compound  space group  method  formation energy [eV/atom]
orthorhombic AlSiCN  Pca21  r2SCAN  -0.91
tetragonal Ba2TeSe2  I4/mmm  r²SCAN+rVV10  -1.89
MgGeP2  I-42d  r2SCAN  -0.40
rhombohedral PbSr4O6  R-3c  r²SCANh  -2.48
trigonal CoBaO2  P3121  r²SCAN+U  -2.09
BaRhSn  Pnma  r2SCAN  -0.57
monoclinic FeCuLaCaO6  Pc  r2SCAN  -2.27
gamma′-GaNi3  -  r2SCAN  -0.28